Computed values

Calculations on B3 Os6 Zn1 [P6̄m2] with GGA-PBE yield an atomic volume of 12.0 Å^3/atom.

Calculations on La2Ni3Th2O10 [I4/mmm] with r²SCAN yield an atomic volume of 12.0 Å^3/atom.